Simulation summary

Calculations on a nanosheet of GaCrS2Cl2 (at the lattice parameters of CrGaS2Br2) with hybrid DFT (HSE06) (remark: doubtful) yield a VBM depth below vacuum of 7.12 eV. With DFT-PBEsol, we obtain for a nanosheet of SnSSe (ε = +2.4% along the shortest lattice translation, zero transverse strain) (remark: doubtful) a VBM depth below vacuum of 6.37 eV. Calculations on a nanosheet of PtSnZr2Se8 (at the lattice parameters of Zr2SnPtS8) with revPBE yield a VBM depth below vacuum of 5.11 eV. Calculations on a nanosheet of TiSeTe (at the lattice parameters of ZrSeTe) with optB88-vdW (remark: doubtful) yield a VBM depth below vacuum of 4.61 eV. Calculations on a sheet of GeBiInSe4 with DFT (r2SCAN) (remark: doubtful) yield a VBM depth below vacuum of 5.81 eV. Calculations on a nanosheet of BTeCl with DFT-PBE yield a VBM depth below vacuum of 5.67 eV. Calculations on a nanosheet of InGe2SbS5 with AM05 (remark: doubtful) yield a VBM depth below vacuum of 5.50 eV. Calculations on a nanosheet of Al2BN3 (both in-plane lattice constants changed by -2%) with DFT-PBE yield a VBM depth below vacuum of 5.30 eV.